Simulation summary

Task: estimate the DFT (PBEsol) result for Pb4ZnSeTe4 (No. 8) (remark: doubtful: the gap is so narrow that the bands may be crossed or inverted).
Answer: calculated bandgap energy 0.02 eV